Computed values

Crystal, Space group, Case, Functional, Remark, Result
reaction H2* + I* → HI* + H* on Al-terminated θ-CuAl2(001) precovered with 6.8 I per nm², -, in-plane cell area 1.46 nm², harmonic transition-state theory on rev-vdW-DF2, "this method missed its lab check on clean surfaces' barriers; the surface itself rearranges; the path may rise further; only an estimate, as no saddle converged", "log10 of the forward rate constant in s⁻¹ (200 °C, per site at unit coverages) 3.6; log10 of the forward rate constant in s⁻¹ (300 °C, per site at unit coverages) 4.7; log10 of the forward rate constant in s⁻¹ (400 °C, per site at unit coverages) 5.5; log10 of the backward rate constant in s⁻¹ (300 °C, per site at unit coverages) 7.0"
molybdenum (Mo), Im-3m, "interstitial C paired with interstitial H, supercell of 108 sites, d(C–H) = 2.43 Å, 2 host neighbors in common, CN(C–Mo) = 6, CN(H–Mo) = 4", PBEsol on rescaled r2SCAN geometries, "not checked against measurements; the interaction reaches far, so further shells and periodic images may matter", binding energy (positive if they attract) 0.010 eV
cubic yttrium oxide, -, "pair made of a Hf-on-Y substitution and a H interstitial, charge -1, spin 1/2, on the Y site with 6 O at a mean 2.28 Å, about C1 symmetry, nucleus: Y with 6 O at 2.24 to 2.39 Å, 3.81 Å from the atom with the most spin", r2SCAN on HSE06 geometries, "hardly checked against measurements for such a metal; the orbital term is left out, and may be large; the isotropic part lacks core polarization", isotropic ⁸⁹Y hyperfine coupling a -19.1 MHz; axial ⁸⁹Y hyperfine coupling b (A∥ = a + 2b) -2.83 MHz
o-hafnium oxide, Pca21, "pair made of a Sc-on-Hf substitution and the O vacancy, charge +2, spin 1/2, on the O site with 3 Hf at a mean 2.10 Å, about C1 symmetry, nucleus: O with 4 Hf at 2.14 to 2.21 Å, 2.69 Å from the atom with the most spin", r2SCAN on HSE06 geometries, the electron may be partly the host's own, quadrupole coupling eQVzz/h of ¹⁷O -1.81 MHz; net spin on the atom (in its Voronoi cell) 0.020 electrons
hydroxylated (101) face of α-cristobalite SiO2 with 4.9 OH nm⁻² present as single silanols, -, "band of the Mo-Cl stretch of Cl bonded to Mo (one mode per cell) at the reacting site after the step O-MoCl4* + BEt3 → O-MoEtCl3* + BEt2Cl (earlier: MoCl5 binds at O-H and loses Cl as HCl), in-plane cell area of 1.6 nm²", PBEsol, the product may have lower forms, mean length of the stretching bonds 2.287 Å
bare hexagonal La2O3(0001), -, "F atom (bonded to 3 La of the surface; F-surface La 2.36 to 2.98 Å) of reacted XeF2 (split into Xe (on La) and 2 × F (on La)), coverage 0.83 per nm²", HSE06 ΔSCF on r2SCAN+rVV10 geometries, "not checked against measurements; other products may be lower; a little less sure, as it converged slowly", core-level F 1s binding-energy shift (relative to F bonded to Xe in gaseous XeF2) -3.08 eV
bare MgO(100) surface, -, "Cl atom (bonded to Si, and to Mg of the surface; Cl-Si 2.11 Å, Cl-surface Mg 2.75 Å) of intact adsorbed SiHCl3, adsorbate coverage of 0.71 per nm²", r2SCAN+rVV10, a bond of the surface opens, height above the adsorbate-free surface's top heavy atom 2.8 Å
amorphous Ga-Zn oxide (Ga:Zn = 1:5), -, "O atom (neighbours Zn at 1.90 Å (which has 4 O), Zn at 1.96 Å (3 O), Zn at 2.01 Å (4 O); 1.62 Å from the defect) at an O vacancy holding one H (charge 0; as H on metal; the missing O was bonded to 2 Ga and 1 Zn; nearest metals Ga at 1.9 Å, Ga at 2.1 Å, Zn at 2.5 Å, Zn at 2.8 Å and Zn at 2.8 Å)", LAK on r2SCAN geometries, a learned potential made the glass; it may ionize in a larger cell; this form is never the stable one in HSE06, net s spin on the atom (in its PAW sphere) 0.005 electrons; net p spin on the atom (in its PAW sphere) 0.077 electrons
amorphous InGaZnO4 quenched at 270 K/ps, -, "Zn atom (bonded to 4 O; 2.99 Å from the defect) at an O vacancy with one H 4.0 Å away (charge -1; as H on metal; the missing O was bonded to 2 In and 1 Ga; the metals nearest to the vacant site are Zn at 1.7 Å, In at 2.0 Å, In at 2.5 Å, Zn at 3.0 Å and Ga at 3.5 Å)", r²SCAN, "such values missed their lab check; a learned potential made the glass; it may ionize in a larger cell; metals trap two of the electrons, and in HSE06 such forms are almost never as stable as charge +1", quadrupole coupling C_Q of ⁶⁷Zn 23.3 MHz; field-gradient asymmetry η 0.54
HfZrO4, Pc, "Ga on Hf's site next to Y on Hf's site, polar orthorhombic phase, Hf and Zr in alternate (001) planes, charge -1, spin 1/2, about C1 symmetry, nucleus: Hf with 7 O at 2.05 to 2.24 Å, 3.64 Å from the atom with the most spin", r2SCAN on HSE06 geometries, "a lower, rearranged state exists", net spin on the atom (in its Voronoi cell) -0.003 electrons
adsorbate-free Ru(0001), -, "band of the bend of NH bonded to three Ru (mixed with the in-plane vibration of H bonded to three Ru; 2 modes per cell) at the reacting site after the step NH2* → NH* + H* (earlier: NH2 is adsorbed alone), in-plane cell area of 1.0 nm²", PBEsol, such values missed their lab check in r2SCAN+rVV10; the product may have lower forms, harmonic wavenumber (intensity-weighted mean) 712 cm-1
gas-phase proton-transfer reaction AlH(CH3)2 + CH3CH2OH → AlH(CH3CH2O)(CH3) + CH4, -, -, PBE0-D3(BJ)//ωB97X-D3(BJ), -, reaction enthalpy at 298 K -139.9 kJ/mol
amorphous In-Zn-O with In:Zn = 2:1, -, "Zn atom (bonded to 4 O at 1.97 to 2.12 Å), quenched structure 8, no defects", HSE06 on r2SCAN geometries, such values missed their lab check; a learned potential made the glass, quadrupole coupling C_Q of ⁶⁷Zn 10.6 MHz
antipolar orthorhombic (Pbca) ZrO2 with Pr on 6.25% of the cation sites and compensating vacancies on 1.56% of the O sites, -, "stress-free, one quasi-random Zr30Pr2O63 cell", PBEsol, not checked against measurements; 4f levels left out, computed band gap (counting any defect levels) 3.45 eV
wurtzite GaN, P63mc, "Cd on Ga's site next to Ge on Ga's site, charge +1, spin 1/2, about C1 symmetry, nucleus: Ge with 4 N at 1.83 to 1.89 Å, part of the defect, 3.92 Å from the atom with the most spin", PBEsol on HSE06 geometries, the isotropic part lacks core polarization, isotropic ⁷³Ge hyperfine coupling a 0.73 MHz; axial ⁷³Ge hyperfine coupling b (A∥ = a + 2b) 0.00 MHz
aluminum nitride (AlN), P63mc, "vanadium on the aluminum sublattice at a threading edge dislocation with b = 1/3⟨11-20⟩, Burgers vector 1/3⟨11-20⟩, line along [0001], glide plane (1-100), core structure: 4 ring, one defect per 10.0 Å of line", r²SCAN, -, "distance from V to its nearest atom (at the core, charge 0) 2.11 Å; Löwdin charge of V (at the core, charge 0) 1.33 e; Hirshfeld moment of V (at the core, charge 0) 1.85 μB; distance of its best site from the core's centre (charge 0) 0.3 Å; excess Voronoi volume of its best site in the clean core (charge 0) 8.5 %"
CH3_ad on the iridium (111) facet already bearing Cp ligands at a surface density of 1.9 nm⁻², -, in-plane cell area 1.61 nm², rev-vdW-DF2, the layer has a lower arrangement that the search missed, shortest bond from adsorbate C to surface Ir 2.12 Å; C-H bond length within the adsorbate 1.10 Å
Si dangling bond back-bonded to three N atoms near the interface of Si3N4 on the polar faces of Al0.25Ga0.75N, -, "1.0 Å into the amorphous Si3N4 from interface 2, the N face, (000-1), of Al0.25Ga0.75N against Si3N4, total charge 0, reaction: Si-H + NH3 → Si-NH2 + H2", r²SCAN, one path at one site in one model; not checked against measurements, forward barrier 1.98 eV; reverse barrier 1.22 eV; reaction energy (final less initial state) 0.76 eV
silicon (Si), -, "pair made of a Zn substitutional and a C interstitial, total magnetic moment 0 μB for q = 0 and 1 μB for q = -1, metastable configuration at q = 0", HISS, "the same atoms are lower as another defect; such barriers missed their lab check, and real ones can be far lower", classical capture barrier from the configuration-coordinate curves (electron capture at charge 0) 1.84 eV; Marcus capture barrier (electron capture at charge 0) 1.64 eV; classical capture barrier from the configuration-coordinate curves (hole capture at charge -1) 1.87 eV; Marcus capture barrier (hole capture at charge -1) 0.96 eV
elementary step CH3CH2OH* → CH2CH2OH* + H* on Rh(111) precovered with 1.9 cyclopentadienyl groups per nm², -, in-plane cell area 1.57 nm², harmonic transition-state theory on r2SCAN+rVV10//rev-vdW-DF2, the same calculation in rev-vdW-DF2 missed its lab check on clean surfaces' barriers; the slab's lower magnetic state isn't used, "log10 of the forward rate constant in s⁻¹ (200 °C) 6.5; log10 of the forward rate constant in s⁻¹ (300 °C) 7.5; log10 of the forward rate constant in s⁻¹ (400 °C) 8.2; log10 of the backward rate constant in s⁻¹ (300 °C, per site at unit coverages) 6.4"
amorphous In-Ga-Zn oxide (In:Ga:Zn = 1:1:2), -, "O atom (bonded to 2 Ga and 1 Zn; 2.85 Å from the defect) at an O vacancy holding one H (charge -1; as H on metal; the missing O was bonded to 2 Ga and 1 Zn; nearest metals Ga at 1.5 Å, Ga at 1.7 Å, Zn at 2.1 Å, Zn at 3.2 Å and Zn at 3.4 Å)", r²SCAN, "such values missed their lab check; a learned potential made the glass; metals trap two of the electrons, and in HSE06 such forms are almost never as stable as charge +1", quadrupole coupling C_Q of ¹⁷O 5.62 MHz; field-gradient asymmetry η 0.56
substitutional Pd at the Ti site 5.1 Å below the Si/Ti-terminated TiSi(210) surface, -, in the b < c < a setting, RPBE on rescaled rev-vdW-DF2 geometries, the same calculation in rev-vdW-DF2 missed its lab check on pure metals, "substitution energy (Pd taken from solid Pd, Ti returned to solid Ti) 1.65 eV"
6-coordinate surface site on α-AlF3(01-12), -, "reaction Al* + 3 F* + CO(g) → Al vacancy + AlF3(CO)(g) at a top Al atom (originally bonded to 6 F), surface area of 1.92 nm² per cell", r2SCAN+rVV10, not checked against measurements, overall reaction energy per atom removed 5.02 eV
PZT 50/50 (Pb2ZrTiO6), R3m, "Se-on-O substitution, Wyckoff position 9b, coordinated by 1 Ti and 1 Zr at 2.05 Å on average, elemental reservoirs", r2SCAN with HSE06 band edges, a lower state may be missing; not checked against measurements, formation energy with Fermi level in mid gap 4.46 eV; most stable charge with Fermi level in mid gap 0.00 e